Task: estimate the r2SCAN result for the F–vacancy complex (FTe–VCd) in cadmium telluride (CdTe) (charge state +1).
Answer: 2-atom average of the Cd net atomic charge (Bader) at 3.0 Å from the defect center 0.82 e, Bader charge of one Te atom 3.7 Å from the defect center -0.54 e, 2-atom average of the Te net atomic charge (Bader) at 3.8 Å from the defect center -0.29 e, Bader charge of one Cd atom 4.0 Å from the defect center 0.59 e, 4-atom average of the Te net atomic charge (Bader) at 4.5 Å from the defect center -0.59 e and 2-atom average of the Te net atomic charge (Bader) at 5.2 Å from the defect center -0.59 e

Task: estimate the B3LYP-D4/C-PCM result for the intermediate in the aqueous oxidation of the Si-H bond of Si(SiH3)2F-H (a cluster model of silicon) by H2O2 with F⁻ (3 further explicit waters, etchant at 1 mol/L, its parts already together, multistep oxidation; at this point: adduct).
Answer: Si-H bond distance (bond to the leaving group) 1.486 angstrom, new Si–O bond length 1.980 angstrom and angle subtended at the central atom by the added group and the leaving group 87 °

Task: estimate the PBEsol result for the band of the symmetric Si-C stretch of CH3 bonded to Si (mixed with the symmetric Si-O stretch of O bonded to two Si; one mode per cell) at the reacting site before the step O-SiMe3* + MoO2Cl2 → O-MoO2Cl* + SiMe3Cl (earlier: SiMe3(NMe2) binds at O-H and loses NMe2 as HNMe2) on (101)-oriented alpha-cristobalite SiO2 with 4.9 Q3 Si-OH surface sites per nm² (1.6 nm² per periodic cell) (remark: such values missed their lab check in r2SCAN+rVV10; less sure, as it couples to atoms that were held).
Answer: harmonic frequency 586 cm-1

Q: What does r2SCAN give for Al0.75Sc0.25N:O in the held-flat layered hexagonal structure, O on 6.25% of anion sites, compensating cation vacancies on 2.08% of cation sites (Al35Sc12N45O3 SQS supercell, one configuration, coherent with wurtzite (0001) at +2% biaxial strain) (remark: not checked against measurements)?
A: The film energy relative to the wurtzite-type film is 171.8 meV per formula unit.